{"formula": "Rb3(OH)3·2H2O", "sg": "Pm", "xc": "r²SCAN+rVV10, at 0 K, by one route", "spontaneous polarisation [μC cm⁻²]": 29.5}